Relaxed structures from a DFT study of In on Al's site at the perfect basal screw dislocation in AlN (P63mc)

They can include metastable forms and reference structures, such as a clean host or a free molecule. Learned potentials proposed many of the starting structures, and made any amorphous part.

The defect in the dipole's cell (Al287InN288, charge -1, net moment 1 μB), relaxed in r2SCAN:
576
Lattice="16.2484 -14.9327 1.5532 16.1962 14.9327 -1.5536 0 0 12.4276" pbc="T T T"
N 22.703 7.239 -0.695
Al 10.13 7.755 -0.597
Al 20.917 7.791 -0.482
N 20.924 9.686 -0.456
Al 11.931 10.236 -0.453
N 20.924 4.719 -0.373
Al 11.942 5.276 -0.383
N 11.927 7.17 -0.437
N 17.321 7.183 -0.363
Al 15.528 7.768 -0.358
N 15.529 9.662 -0.364
Al 17.322 10.256 -0.358
N 15.536 4.688 -0.274
Al 17.328 5.287 -0.283
N 17.32 12.152 -0.292
Al 15.525 12.74 -0.271
N 11.926 2.186 -0.156
Al 20.904 2.815 -0.219
N 17.314 2.2 -0.1
Al 15.529 2.79 -0.119
N 15.56 -0.296 0.129
Al 17.348 0.301 0.112
N 25.629 2.077 0.131
N 20.953 -0.305 0.208
Al 11.959 0.285 0.163
N 3.775 2.197 0.178
Al 29.056 2.789 0.155
N 17.355 -2.783 0.299
Al 15.563 -2.194 0.271
Al 22.728 0.331 0.261
N 11.968 -2.794 0.357
Al 20.963 -2.199 0.4
N 10.2 -0.312 0.353
Al 10.178 -2.199 0.502
Al 7.442 2.782 0.516
N 10.171 -5.254 0.609
Al 22.761 -4.679 0.632
N 22.752 -2.784 0.609
N 7.44 4.677 0.58
Al 25.456 5.322 0.575
N 26.383 -5.284 0.932
Al 6.535 -4.683 0.932
N 23.634 5.009 0.943
N 9.214 7.162 0.941
Al 23.64 7.724 0.869
N 6.52 -2.777 0.959
Al 9.225 5.264 0.954
Al 26.392 -2.209 1.056
N 20.018 7.196 1.096
Al 12.834 7.759 1.124
N 12.837 9.649 1.107
Al 20.017 10.262 1.115
N 28.184 -2.81 1.191
Al 4.73 -2.203 1.169
N 26.413 -0.343 1.214
N 9.177 2.181 1.239
In 23.708 2.824 1.232
N 12.846 4.682 1.198
Al 20.027 5.296 1.19
N 14.629 7.174 1.196
Al 18.224 7.773 1.181
N 18.223 9.669 1.188
Al 14.627 10.249 1.19
Al 6.481 0.317 1.302
N 18.23 4.699 1.277
Al 14.637 5.278 1.263
N 14.629 12.143 1.267
Al 18.221 12.741 1.269
N 4.719 -0.304 1.368
N 31.776 -0.296 1.425
Al 28.16 0.294 1.385
N 14.624 2.194 1.45
N 20.005 2.205 1.404
Al 12.838 2.788 1.383
Al 18.222 2.797 1.428
Al 1.115 0.301 1.453
N 14.658 -12.736 1.656
Al 18.242 -12.137 1.69
N 12.875 -0.303 1.732
N 18.251 -0.295 1.69
Al 14.654 0.294 1.663
Al 20.045 0.306 1.718
N 28.151 2.194 1.704
N 18.26 -10.239 1.833
Al 14.665 -9.653 1.838
N 14.663 -2.788 1.84
Al 18.26 -2.194 1.845
Al 4.683 2.801 1.774
Al 26.331 2.78 1.819
N 12.878 -10.243 1.893
Al 20.05 -9.645 1.925
N 14.664 -7.755 1.908
Al 18.256 -7.166 1.93
N 18.258 -5.274 1.924
Al 14.663 -4.683 1.915
N 20.043 -2.802 1.944
Al 12.871 -2.199 1.884
Al 9.222 0.266 1.899
N 6.436 2.17 1.935
N 20.051 -7.753 2.018
Al 12.867 -7.167 1.977
N 12.871 -5.272 1.994
Al 20.055 -4.69 1.999
N 23.698 -0.297 2.009
N 9.272 -7.71 2.145
N 9.237 -2.783 2.098
N 26.378 4.69 2.08
Al 6.506 5.263 2.123
Al 23.668 -7.178 2.239
N 23.673 -5.281 2.21
Al 9.245 -4.691 2.187
Al 23.672 -2.188 2.18
N 7.453 -5.276 2.459
Al 25.466 -4.692 2.47
Al 7.454 -2.198 2.5
N 22.701 7.23 2.483
Al 10.13 7.754 2.51
N 25.453 -2.802 2.562
N 10.156 4.675 2.555
Al 22.715 5.335 2.556
Al 20.917 7.789 2.638
N 3.815 -2.776 2.723
N 7.502 -0.3 2.709
Al 11.942 5.276 2.724
N 11.927 7.17 2.67
N 17.322 7.182 2.744
Al 15.529 7.767 2.749
N 15.529 9.661 2.743
N 20.924 9.684 2.652
Al 11.932 10.235 2.653
Al 17.322 10.255 2.75
Al 29.082 -2.198 2.77
Al 25.432 0.264 2.771
Al 10.152 2.79 2.78
N 15.536 4.688 2.833
N 20.926 4.709 2.75
Al 17.329 5.286 2.822
N 17.321 12.151 2.815
Al 15.527 12.739 2.836
N 29.093 -0.305 2.92
N 11.926 2.186 2.95
N 2.023 -0.294 2.98
Al 3.806 0.305 2.97
Al 30.867 0.297 2.995
N 22.5 2.07 3.049
N 17.312 2.199 3.006
Al 15.527 2.79 2.985
Al 20.852 2.802 2.972
N 17.344 -12.734 3.218
Al 15.553 -12.142 3.226
N 15.558 -0.297 3.235
Al 17.346 0.299 3.218
N 20.9 -0.351 3.327
Al 11.959 0.284 3.269
N 3.775 2.196 3.284
Al 29.055 2.791 3.262
N 15.567 -10.243 3.377
Al 17.356 -9.65 3.394
N 17.354 -2.786 3.405
Al 15.563 -2.195 3.378
Al 22.668 0.267 3.449
N 20.958 -10.234 3.478
Al 11.966 -9.655 3.476
N 11.963 -7.752 3.537
N 17.356 -7.755 3.474
Al 15.561 -7.167 3.463
N 15.564 -5.272 3.469
Al 17.358 -4.681 3.468
N 11.967 -2.796 3.464
Al 20.94 -2.224 3.509
N 10.2 -0.313 3.458
N 25.421 2.139 3.482
Al 20.961 -7.17 3.59
N 20.964 -5.275 3.574
Al 11.964 -4.689 3.555
Al 10.177 -2.2 3.606
Al 7.443 2.782 3.622
Al 10.165 -7.161 3.697
N 10.169 -5.261 3.729
Al 22.759 -4.679 3.74
N 22.741 -2.784 3.723
N 7.441 4.677 3.687
Al 25.44 5.26 3.684
N 22.753 -7.772 3.766
N 26.384 -5.285 4.039
Al 6.535 -4.684 4.034
N 9.214 7.162 4.048
Al 23.643 7.781 3.99
N 6.521 -2.778 4.065
N 23.656 4.681 4.086
Al 9.225 5.264 4.061
Al 26.394 -2.211 4.155
N 20.012 7.193 4.208
Al 12.834 7.761 4.231
N 12.837 9.651 4.215
Al 20.02 10.258 4.224
N 28.185 -2.81 4.297
Al 4.731 -2.204 4.277
N 26.423 -0.338 4.305
N 9.178 2.181 4.345
Al 23.654 2.758 4.255
N 12.846 4.682 4.305
Al 20.018 5.297 4.302
N 14.629 7.174 4.303
Al 18.221 7.773 4.291
N 18.224 9.669 4.296
Al 14.628 10.249 4.297
Al 6.481 0.317 4.407
N 18.222 4.7 4.387
Al 14.637 5.279 4.37
N 14.631 12.142 4.373
Al 18.223 12.74 4.376
N 4.72 -0.305 4.475
N 31.779 -0.296 4.53
Al 28.174 0.286 4.488
Al 12.837 2.788 4.489
Al 1.118 0.301 4.559
N 14.623 2.194 4.557
N 19.942 2.193 4.551
Al 18.189 2.799 4.552
N 14.655 -12.736 4.762
Al 18.243 -12.137 4.795
N 12.873 -0.304 4.839
N 18.231 -0.303 4.805
Al 14.653 0.293 4.771
Al 20.015 0.301 4.826
N 28.167 2.188 4.81
N 18.26 -10.239 4.94
Al 14.665 -9.653 4.945
N 14.662 -2.788 4.946
Al 4.684 2.802 4.879
N 12.877 -10.244 5.004
Al 20.05 -9.645 5.031
N 14.663 -7.756 5.016
Al 18.256 -7.166 5.036
N 18.257 -5.273 5.032
Al 14.663 -4.684 5.022
Al 12.869 -2.2 4.99
Al 18.251 -2.197 4.956
Al 9.222 0.266 5.004
N 6.437 2.171 5.041
Al 26.389 2.795 4.978
N 20.051 -7.753 5.126
Al 12.867 -7.168 5.082
N 12.871 -5.274 5.101
Al 20.053 -4.689 5.113
N 20.038 -2.8 5.068
N 23.714 -0.309 5.111
N 9.239 -2.775 5.205
N 26.384 4.689 5.196
Al 6.507 5.264 5.23
N 9.236 -7.758 5.261
Al 23.669 -7.177 5.346
N 23.675 -5.278 5.317
Al 9.251 -4.675 5.295
Al 23.677 -2.196 5.292
N 7.457 -5.25 5.573
Al 25.469 -4.69 5.576
Al 7.454 -2.195 5.606
N 22.723 7.176 5.563
Al 10.131 7.755 5.617
N 25.459 -2.798 5.666
N 10.155 4.675 5.661
Al 22.728 5.269 5.652
Al 20.931 7.77 5.74
N 3.818 -2.78 5.832
N 7.501 -0.298 5.816
Al 25.447 0.289 5.843
Al 11.941 5.277 5.831
N 11.927 7.17 5.777
N 20.934 9.671 5.758
Al 11.93 10.24 5.759
Al 29.085 -2.2 5.876
N 22.654 2.174 5.945
Al 10.151 2.79 5.887
N 15.532 4.689 5.941
N 20.928 4.704 5.853
Al 17.324 5.288 5.932
N 17.32 7.183 5.853
Al 15.527 7.768 5.856
N 15.53 9.661 5.85
Al 17.323 10.255 5.857
N 17.323 12.15 5.922
Al 15.53 12.739 5.942
N 29.099 -0.306 6.024
Al 20.903 2.797 6.033
N 2.026 -0.295 6.086
Al 3.808 0.306 6.076
Al 30.874 0.295 6.101
N 11.926 2.187 6.057
N 17.296 2.198 6.125
Al 15.518 2.791 6.098
N 17.347 -12.734 6.324
Al 15.557 -12.141 6.33
N 15.551 -0.299 6.345
Al 17.337 0.3 6.33
N 20.938 -0.307 6.427
Al 11.959 0.285 6.377
N 3.778 2.197 6.39
Al 29.074 2.796 6.366
N 15.569 -10.243 6.482
Al 17.358 -9.649 6.5
N 17.35 -2.786 6.517
Al 15.559 -2.195 6.486
Al 22.707 0.328 6.525
N 25.405 2.2 6.513
N 20.959 -10.233 6.584
Al 11.97 -9.648 6.582
N 17.357 -7.754 6.582
N 11.959 -7.75 6.642
Al 15.562 -7.165 6.57
N 15.564 -5.271 6.576
Al 17.358 -4.68 6.577
N 11.965 -2.798 6.571
Al 20.955 -2.201 6.615
N 10.2 -0.31 6.566
Al 20.962 -7.17 6.698
N 20.966 -5.275 6.682
Al 11.963 -4.691 6.66
Al 10.178 -2.195 6.714
Al 7.442 2.783 6.729
Al 10.158 -7.172 6.798
N 10.167 -5.269 6.83
Al 22.759 -4.678 6.848
N 22.744 -2.784 6.83
N 7.44 4.678 6.794
Al 25.45 5.276 6.798
N 22.754 -7.771 6.873
N 26.385 -5.284 7.145
Al 6.533 -4.669 7.145
Al 23.643 7.765 7.084
N 6.519 -2.769 7.174
N 23.67 4.697 7.197
Al 9.225 5.265 7.168
N 9.214 7.162 7.155
Al 26.393 -2.192 7.256
Al 23.678 2.792 7.326
N 20.017 7.189 7.31
Al 12.833 7.762 7.337
N 12.837 9.652 7.319
Al 20.023 10.254 7.328
N 28.182 -2.802 7.402
Al 4.729 -2.199 7.385
N 26.42 -0.307 7.391
N 12.844 4.683 7.412
Al 20.021 5.292 7.404
N 14.626 7.175 7.41
Al 18.224 7.772 7.396
N 18.226 9.668 7.402
Al 14.628 10.25 7.403
Al 6.481 0.319 7.514
N 9.177 2.183 7.453
N 18.226 4.698 7.492
Al 14.634 5.28 7.477
N 14.633 12.143 7.479
Al 18.222 12.739 7.484
N 4.719 -0.302 7.583
N 31.785 -0.297 7.635
Al 28.181 0.291 7.589
N 19.987 2.201 7.627
Al 12.834 2.789 7.598
Al 18.212 2.797 7.647
Al 1.122 0.3 7.665
N 14.617 2.193 7.667
N 14.665 -12.737 7.868
Al 18.247 -12.136 7.9
N 12.871 -0.304 7.947
N 18.246 -0.296 7.908
Al 14.65 0.293 7.88
Al 20.032 0.312 7.932
N 28.168 2.194 7.899
N 18.262 -10.238 8.045
Al 4.683 2.802 7.987
N 12.882 -10.239 8.107
Al 14.67 -9.649 8.051
Al 20.051 -9.644 8.138
N 14.663 -7.752 8.122
Al 18.259 -7.163 8.143
N 18.261 -5.269 8.138
Al 14.663 -4.682 8.129
N 14.661 -2.788 8.055
Al 12.868 -2.2 8.097
Al 18.257 -2.193 8.062
Al 9.223 0.269 8.112
N 6.436 2.172 8.148
Al 26.392 2.808 8.054
N 20.052 -7.753 8.232
Al 12.867 -7.164 8.187
N 12.871 -5.271 8.206
Al 20.057 -4.68 8.218
N 20.046 -2.786 8.17
N 23.719 -0.293 8.203
N 9.238 -2.777 8.311
N 26.392 4.697 8.3
Al 6.506 5.265 8.337
N 9.242 -7.752 8.369
N 23.677 -5.278 8.423
Al 9.249 -4.679 8.398
Al 23.678 -2.185 8.394
Al 23.67 -7.176 8.452
N 7.455 -5.26 8.671
Al 25.47 -4.684 8.68
Al 7.455 -2.189 8.714
N 22.723 7.183 8.659
Al 10.13 7.757 8.723
N 25.461 -2.79 8.765
N 10.155 4.676 8.769
Al 22.73 5.28 8.753
Al 20.93 7.771 8.846
N 3.818 -2.782 8.938
N 7.502 -0.295 8.923
Al 11.941 5.278 8.938
N 11.927 7.172 8.884
N 20.935 9.672 8.865
Al 11.933 10.239 8.866
Al 29.088 -2.198 8.982
Al 25.453 0.284 8.951
N 22.665 2.187 8.976
Al 10.151 2.791 8.996
N 15.532 4.688 9.046
N 20.929 4.713 8.959
Al 17.323 5.287 9.035
N 17.318 7.183 8.956
Al 15.526 7.768 8.962
N 15.528 9.662 8.957
Al 17.322 10.256 8.963
N 17.32 12.152 9.029
N 29.108 -0.304 9.122
Al 20.911 2.809 9.129
Al 15.526 12.741 9.05
N 2.025 -0.295 9.195
Al 3.806 0.308 9.185
Al 30.881 0.298 9.204
N 11.925 2.187 9.165
N 17.305 2.199 9.22
Al 15.523 2.791 9.2
N 17.355 -12.735 9.429
Al 15.57 -12.138 9.433
Al 17.344 0.302 9.434
N 15.557 -0.297 9.451
N 20.95 -0.299 9.532
Al 11.958 0.286 9.484
N 3.776 2.198 9.498
Al 29.096 2.804 9.454
N 15.574 -10.24 9.587
Al 17.362 -9.646 9.606
N 17.354 -2.783 9.622
Al 15.562 -2.194 9.592
Al 22.717 0.34 9.626
N 25.414 2.198 9.562
N 20.959 -10.233 9.691
Al 11.977 -9.64 9.688
N 17.359 -7.752 9.687
N 11.961 -7.743 9.747
Al 15.565 -7.162 9.676
N 15.566 -5.268 9.682
Al 17.36 -4.677 9.683
N 11.965 -2.796 9.678
Al 20.962 -2.194 9.722
N 10.2 -0.31 9.673
Al 20.962 -7.169 9.804
N 20.967 -5.273 9.787
Al 11.964 -4.689 9.767
Al 10.178 -2.195 9.82
Al 7.442 2.782 9.836
Al 10.162 -7.163 9.905
N 10.168 -5.263 9.934
N 22.749 -2.783 9.932
N 7.44 4.677 9.901
Al 25.452 5.287 9.904
N 22.754 -7.77 9.98
Al 22.761 -4.677 9.952
N 26.385 -5.281 10.249
Al 6.533 -4.667 10.247
Al 23.645 7.79 10.177
N 6.519 -2.768 10.277
N 23.668 4.706 10.291
Al 9.225 5.265 10.275
N 9.215 7.163 10.261
Al 26.402 -2.202 10.357
Al 23.684 2.798 10.39
N 20.009 7.194 10.413
Al 12.834 7.76 10.444
N 12.837 9.65 10.428
Al 20.019 10.259 10.433
N 28.19 -2.806 10.508
Al 4.729 -2.198 10.49
N 26.446 -0.327 10.473
N 12.846 4.683 10.519
Al 20.012 5.298 10.507
N 14.628 7.174 10.517
Al 18.219 7.774 10.5
N 18.223 9.67 10.507
Al 14.627 10.251 10.511
Al 6.481 0.319 10.623
N 9.176 2.181 10.56
N 18.22 4.701 10.596
Al 14.637 5.279 10.585
N 14.628 12.145 10.587
Al 18.221 12.741 10.59
N 4.718 -0.302 10.69
N 31.777 -0.295 10.746
Al 28.195 0.297 10.686
N 19.973 2.206 10.712
Al 12.837 2.789 10.704
Al 18.206 2.801 10.746
Al 1.117 0.301 10.774
N 14.623 2.194 10.772
N 14.68 -12.735 10.964
Al 18.244 -12.136 11.01
N 18.252 -0.295 11.012
Al 14.654 0.294 10.985
Al 20.038 0.317 11.036
N 28.219 2.198 10.973
N 12.874 -0.303 11.053
Al 4.682 2.802 11.095
Al 26.444 2.794 11.1
N 12.89 -10.232 11.207
N 18.26 -10.238 11.153
Al 14.675 -9.646 11.157
Al 20.051 -9.645 11.245
N 14.668 -7.75 11.227
N 18.262 -5.268 11.245
Al 14.665 -4.681 11.235
N 14.663 -2.786 11.161
Al 12.87 -2.199 11.204
Al 18.26 -2.192 11.167
Al 9.222 0.266 11.22
N 20.052 -7.753 11.338
Al 12.871 -7.163 11.294
Al 18.258 -7.163 11.25
N 12.873 -5.269 11.312
Al 20.058 -4.68 11.323
N 20.049 -2.786 11.272
N 23.751 -0.315 11.294
N 6.436 2.172 11.256
N 9.239 -2.771 11.416
N 26.394 4.697 11.394
Al 6.506 5.263 11.444
N 9.243 -7.74 11.472
N 23.678 -5.277 11.53
Al 9.253 -4.67 11.503
Al 23.688 -2.194 11.497
Al 23.67 -7.176 11.559
N 7.46 -5.244 11.771
Al 25.473 -4.686 11.788
Al 7.454 -2.195 11.822
Al 22.707 5.345 11.822
N 25.471 -2.794 11.873
N 22.616 2.136 11.949
N 10.156 4.676 11.875
N 3.816 -2.778 12.042
N 7.501 -0.298 12.031
Al 25.51 0.266 12.039
Al 29.08 -2.196 12.093
Al 10.151 2.79 12.101
N 29.087 -0.301 12.241
N 2.023 -0.294 12.302
Al 3.805 0.306 12.292
Al 30.866 0.298 12.318
N 17.347 -12.734 12.539
Al 15.557 -12.141 12.547
N 15.57 -10.242 12.697
Al 17.358 -9.649 12.715
N 20.958 -10.233 12.799
Al 11.977 -9.643 12.792
N 17.358 -7.754 12.794
Al 15.563 -7.164 12.785
N 15.565 -5.269 12.79
Al 17.359 -4.678 12.79
N 11.967 -7.744 12.852
Al 20.962 -7.171 12.909
N 20.968 -5.277 12.891
Al 11.967 -4.686 12.874
Al 10.17 -7.151 13.007
N 22.754 -7.772 13.086
